Computed values

zincblende AlN with 50% Cr cation substitution, stress-free, one quasi-random Al24Cr24N48 cell by r2SCAN+rVV10 (remark: not checked against measurements; an electronic state is unsure; a structure has almost no gap, so the k-mesh may be too coarse; sensitive to the k-mesh or electronic state) -> E − E<sub>wz</sub> -30.8 meV per formula unit
α-Al<sub>2</sub>O<sub>3</sub> in R-3c, silver substitutional on aluminum, charge -2 by r²SCAN -> O Bader charge averaged over 3 atoms located 2.1 Å from the center of the defect -1.59 e, O Bader charge averaged over 3 atoms located 2.5 Å from the center of the defect -1.64 e, Al Bader charge averaged over 3 atoms located 2.9 Å from the center of the defect 2.51 e, O Bader charge averaged over 3 atoms located 3.0 Å from the center of the defect -1.68 e, Al Bader charge averaged over 3 atoms located 3.0 Å from the center of the defect 2.51 e, q<sub>Bader</sub>(O) for one atom 4.2 Å from the defect center -1.66 e
gas-phase dissociative ionization e⁻ + Mo(O)EtCl → MoEtCl + O⁺ + 2 e⁻ by CCSD(T)//ωB97X-D3(BJ) (remark: not checked against measurements; some of this molecule's thresholds have a large triples correction; a ground state's spin is unsure) -> thermodynamic threshold (T = 0 K) 20.00 eV
TiI4/Si3H8 thermal ALD process for TiSi2 on Si-terminated TiSi2(111) (C54 phase), doses: 10 Pa for 2 s then 100 Pa for 10 s, with 5 s purges by a mean-field microkinetic model on optB88-vdW//rev-vdW-DF2 (worse than guessing on published processes) (remark: this model missed its lab check; saturation is unsure, as dense layers rebuild the surface; no growth of TiSi2; that may be false, as this functional puts deposition too far uphill; not yet steady) -> net Si atom uptake per ALD cycle at 100 °C 0.00 atoms/nm², net Ti atom uptake per ALD cycle at 100 °C 0.00 atoms/nm²
ZnTe in F-43m, perfect 60° dislocation, Burgers vector 1/2⟨110⟩, line along ⟨110⟩, glide plane (111), lowest core structure found, dipole array with cores 20 Å apart by HSE06 on r2SCAN geometries (remark: this method missed its lab check) -> HOMO position above bulk E<sub>v</sub>, both cores considered, bulk bandgap 2.24 eV 0.50 eV, lowest empty electronic level of the two cores, referenced to the bulk E<sub>v</sub> (E<sub>g</sub>,bulk = 2.24 eV) 1.96 eV
clean AlN (10-10), reaction Al(CH3)3(g) → Al(CH3)2* + CH3* (dissociative adsorption; Al(CH3)2 goes to the N atom and CH3 to the Al atom) at two bonded surface atoms (bare Al and bare N), 1.23 nm² cell by transition-state theory on rev-vdW-DF2//r2SCAN+rVV10 (remark: r2SCAN+rVV10 missed its lab check on barriers) -> log10 k<sub>ads</sub>→TS (k in s⁻¹) at 1100 °C 12.1, log10 k<sub>ads</sub>→TS (k in s⁻¹) at 1350 °C 12.1, log10 k<sub>ads</sub>→TS (k in s⁻¹) at 1600 °C 12.1
clean monoclinic HfO<sub>2</sub>(-111) slab, surface Hf atom (bonded to 6 O, and to O of the adsorbate; 0.8 Å below the adsorbate-free surface's top heavy atom; one of 2 alike) beside reacted H2O2 (split into HO2 (on Hf) and H (on O)), coverage 0.76 per nm² by r2SCAN ΔSCF on r2SCAN+rVV10 geometries (remark: its lab check passed, but had no case like this; its calibration, in a metal, may not carry over; other products may be lower; less sure for a transition metal in a compound) -> Hf 4f7/2 BE (vs. E<sub>vac</sub> of the adsorbate-free surface, one-point calibration to experiment) 21.51 eV
bromellite (BeO), migration of the chlorine interstitial, path: the lowest for long-range travel, charge -1 by r²SCAN (remark: a rival form or path lies close; not checked against measurements) -> lowest principal value of the migration dipole tensor, P<sub>saddle</sub> − ⟨P<sub>ground</sub>⟩ with the ground state averaged over its orientations (positive when it dilates the lattice) -7.0 eV, intermediate principal value of the saddle-point elastic dipole tensor relative to the orientation-averaged ground state (positive = expansive) -3.3 eV, ΔP<sub>max</sub>, largest principal elastic dipole of the transition state after subtracting the orientation-averaged ground-state dipole (positive for dilatation of the crystal) 14.3 eV
bare Ru(0001), reaction Hf(NEtMe)4 → C12H31HfN4* + H* (by C-H scission; Hf(NEtMe)4 = tetrakis(ethylmethylamido)hafnium), 1.01 nm² cell by RPBE//r2SCAN+rVV10 (remark: not checked against measurements) -> energy of the adsorbed products relative to the separated reactants 0.62 eV
the reaction SiCl2* → SiCl* + Cl* on Cu(111) by r2SCAN+rVV10//rev-vdW-DF2 (remark: not checked against measurements) -> reaction energy relative to isolated adsorbed species, without coadsorbate interactions -0.28 eV
InCl<sub>3</sub>/Si(100)-p(2×2), clean surface with buckled dimers, coverage 0.85 per nm², reacted: split into In (on Si) and 3 × Cl (on Si), 3 In-Cl bonds opened by rev-vdW-DF2//r2SCAN+rVV10 (remark: the same calculation in r2SCAN+rVV10 missed its lab check; counts from the monomer, though the vapour can be largely dimers; other products may be lower) -> reaction energy for chemisorption from the gas, with reaction at the surface (negative = exothermic) -4.56 eV
oxygen vacancy (V_O) close to the interface between amorphous HfO<sub>2</sub> and amorphous In<sub>3</sub>GaZn<sub>2</sub>O<sub>8</sub>, 0.8 Å into the amorphous HfO2 from interface 1, total charge +2, reaction: H in the O vacancy + H on a nearby anion → the vacancy + H2 by HSE (remark: one path at one site in one model; may include a change elsewhere in the stack; the reactants have a lower arrangement; not checked against measurements) -> barrier for the forward reaction 0.12 eV, ΔE<sub>rxn</sub> -0.83 eV
hydroxylated β-Ga<sub>2</sub>O<sub>3</sub>(010) (starting terminal/bridging OH = 5.8/5.8 nm⁻²) with F substituting for OH at a coverage of 0.7 F nm⁻², 1.37 nm² cell by r2SCAN+rVV10 -> vacuum-level shift ΔE<sub>vac</sub> from the unmodified surface, with the slab-interior potential as reference 0.26 eV
clean Si<sub>0.5</sub>Ge<sub>0.5</sub>(100) with the p(2×2) buckled-dimer reconstruction, one impact of a neutral 25 eV Ar atom, incident along the normal, aimed at a point 0.1 Å from the middle of the widest gap between the top atoms, on a line that passes 0.51 Å from Ge 2.9 Å below the top and 1.52 Å from Ge 4.3 Å below the top, slab at 0 K, depths below the host's highest atom, negative above it by r2SCAN molecular dynamics (remark: one trajectory, not a mean) -> slab KE at t = 206.6 fs 4.63 eV, slab KE at t = 500.4 fs 4.25 eV
gas-phase reaction ZrCl2(NH2)2 → ZrCl(NH2)2 + Cl by PBE0-D3(BJ) -> length of the Zr-Cl bond to the dissociating ligand before dissociation 2.363 Å, total Wiberg-Mayer bond order to the dissociating ligand 0.94, k<sub>rel</sub> (relaxed force constant) of the bond undergoing dissociation 214 N/m, q<sub>Bader</sub>(LG), reactant (LG = leaving group) -0.67 e, electronic bond dissociation energy without fragment relaxation 525 kJ/mol
orthorhombic Hf0.5Zr0.5O2 between TiN(111) electrodes with 5.6 more O per nm², Ti atom (bonded to 3 N at 2.06 to 2.13 Å, 1 C at 2.08 Å and 2 O at 2.14 to 2.23 Å; bonded to the added C; in the electrode's outer plane that the polarization points towards) at C on O's site (1.4 Å outside the electrode's outer plane that the polarization points towards) in a stack by LAK ΔSCF on r2SCAN geometries (remark: atoms' shifts narrowly missed their lab check; one small model of the interface; the oxide has a head-to-head domain wall) -> Ti 2p core-level shift (CLS) referenced to the same atom in the defect-free cell -0.06 eV
10-cation-layer unsupported (110) slab of anatase TiO<sub>2</sub> (space group I41/amd), bare by one-shot HSE06 on r2SCAN+rVV10 orbitals and geometries (remark: not checked against measurements; one-shot gaps come out too wide in this compound; the k-mesh can miss a band edge) -> mean of the top- and bottom-surface EAs 3.64 eV, calculated E<sub>gap</sub> (counting any surface states) 4.34 eV
3C-SiC, beryllium substitutional on silicon, in its lowest form at each charge by HSE (remark: not checked against measurements) -> (-1/-2) charge transition level above the VBM at -1.5% hydrostatic volume change 1.221 eV, (-1/-2) charge transition level above the VBM at +1.5% hydrostatic volume change 1.239 eV, defect level (-1/-2) above E<sub>v</sub> with -2% biaxial strain in the (001) plane, in the energetically preferred orientation 1.151 eV, defect level (-1/-2) above E<sub>v</sub> with +2% biaxial strain in the (001) plane, in the energetically preferred orientation 1.111 eV, thermodynamic transition level (-1/-2) relative to the valence band maximum, uniaxial stress along [110] giving -1% strain, energetically preferred orientation 1.167 eV, thermodynamic transition level (-1/-2) relative to the valence band maximum, uniaxial stress along [110] giving +1% strain, energetically preferred orientation 1.198 eV
quartz-type GeO<sub>2</sub>, gallium substitutional on germanium, with the pure elements as reservoirs by rev-vdW-DF2 with HSE06 band edges (remark: not checked against measurements) -> formation energy with the Fermi level at midgap 1.03 eV, stable charge state q at midgap E<sub>F</sub> -1 e
the aqueous cleavage of the Si-N bond of SiF3-NH2 (a cluster model of silicon nitride) by water, 3 further explicit waters, in pure water, associative path by LC-ωPBE-D3(BJ)/SMD//B3LYP-D4 (remark: this method missed its lab check) -> G<sub>rel</sub> of the reactant complex (RC) at 25 °C, with the infinitely separated reactants set to zero 22.1 kJ/mol, G<sub>rel</sub> of the 1st intermediate (adduct, T = 25 °C, referenced to separated reactants) 6.6 kJ/mol, ΔG of the second intermediate vs. separated reactants (adduct, 25 °C) 13.1 kJ/mol, Gibbs free energy of the third intermediate (adduct) relative to the separated reactants at 25 °C -48.4 kJ/mol, ΔG<sub>TS4</sub> relative to the sum of the isolated reactants (Si-N scission, T = 25 °C) -4.8 kJ/mol, relative free energy of the product complex (PC) at 25 °C, with the sum of the isolated reactants set to zero -82.7 kJ/mol
gaseous Nb(NH2)5, name: pentaamidoniobium by r2SCAN-D4//ωB97X-D3(BJ) (remark: not checked against measurements) -> VIE 7.87 eV, ionization energy (adiabatic) 7.33 eV, adiabatic electron affinity E<sub>ea</sub> 0.44 eV, vertical detachment energy of the anion 0.95 eV
a free-standing (-101) film of 8 cation layers cut from monoclinic (P21/c) ZrO2, with 1 × (O replaced by 2 F) on each face per 35 Å² cell by one-shot HSE06 on r2SCAN+rVV10 orbitals and geometries (remark: not checked against measurements) -> E<sub>surf</sub> (mean of both faces, relative to the crystal and free HF and H2O at 0 K) 0.14 J/m2, formation energy relative to bulk monoclinic P21/c and gas-phase HF and H<sub>2</sub>O at 0 K 37.5 meV per cation, total-energy change per oxygen atom of the bare film replaced by 2 F, with uptake of HF and release of H<sub>2</sub>O (exothermic if negative) -2.719 eV, change in ionization potential relative to the bare film (from the bulk VBM, averaged over both surfaces) 1.93 eV
amorphous Ga-Zn-O with Ga:Zn = 1:1, O atom (bonded to 1 Ga and 3 Zn; 3.41 Å from the defect) at an O vacancy (charge +2; the missing O was bonded to 2 Ga and 1 Zn; nearest metals Ga at 1.9 Å, Ga at 2.0 Å, Zn at 2.2 Å, Zn at 3.1 Å and Ga at 3.2 Å) by r²SCAN (remark: not checked against measurements; a learned potential made the glass; without the cell's charged background, about 0.2 eV higher per unit of positive charge; with the core hole its sign may differ) -> initial-state contribution to the O 1s binding energy shift from the average over O atoms in the defect-free film 0.59 eV, initial-state contribution to the O 1s binding energy shift, referenced to the same atom with no defect present 0.23 eV
O_S + O_S (top–bottom nearest neighbors) in MoS<sub>2</sub> (2H, free-standing monolayer) by HSE -> most stable charge state for E<sub>F</sub> at midgap 0.00 e, unique stable charge state 0.00 e
the gas-phase dissociative electron attachment e⁻ + tBuSH → StBu⁻ + H, parent molecule: tert-butanethiol by r2SCAN-D4//ωB97X-D3(BJ) (remark: not checked against measurements) -> thermodynamic threshold (T = 0 K) 1.66 eV
the gas-phase dissociation SiH2F2⁺ → SiHF2⁺ + H by ωB97M-V//ωB97X-D3(BJ) (remark: not checked against measurements) -> energy of dissociation at 0 K 0.32 eV
NiF adsorbed on Ni-terminated δ-Ni2Si(100) (axes b < a < c) by rev-vdW-DF2 (remark: this method missed its lab check) -> reaction energy of formation from solid nickel, gaseous HF and gaseous H<sub>2</sub> -0.16 eV
gas-phase reaction Te(SiH3)2 → Te(SiH3) + SiH3 by CCSD(T)//PBE0-D3(BJ) (remark: spin-orbit coupling is treated only roughly) -> bond dissociation energy at 298 K (as an enthalpy) 263.6 kJ/mol
electron-impact fragmentation of CrO<sub>2</sub>H<sub>2</sub> gas into a rearranged CrO<sub>2</sub>H⁺ cation and the atomic anion H⁻ by CCSD(T)//ωB97X-D3(BJ) (remark: not checked against measurements; some of this molecule's thresholds have a large triples correction; spin-contaminated) -> thermodynamic threshold (T = 0 K) 9.23 eV
near-interface As vacancy at Al<sub>2</sub>O<sub>3</sub> on cation-terminated In<sub>0.5</sub>Ga<sub>0.5</sub>As(001), 4.8 Å into the In0.5Ga0.5As from interface 2, the lower cation-terminated (001) face of In0.5Ga0.5As against Al2O3, at a site bonded to 2 Ga + 2 In by r²SCAN (remark: one site in one model; one charge is only metastable; includes a wider rearrangement of the stack; the same calculation in HSE06 missed its lab check) -> Fermi level position above the In<sub>0.5</sub>Ga<sub>0.5</sub>As VBM where the stable charge state changes between -1 and -2 0.90 eV
gas-phase dissociative electron attachment e⁻ + SiMe2(nBu) → SiMe2 + nBu⁻ by B2GP-PLYP-D3(BJ)//ωB97X-D3(BJ) (remark: not checked against measurements) -> thermodynamic threshold (T = 0 K) 2.67 eV
amorphous Si<sub>44</sub>N<sub>62</sub>H<sub>26</sub> (a model of SiN:H at 20 at.% H concentration), reaction Si-H + HF → Si-F + H2 of one molecule with one Si-H bond, at one 1.49 Å bond picked as typical, with the attacked Si bonded to 1 H and 3 N, and the leaving H to 1 Si, in the product by r2SCAN+rVV10 (remark: the glass is a bond-switching model) -> net atomic charge on the attacked Si (Bader) 3.13 e, AIM charge on the fluorine atom from the reactant molecule -0.87 e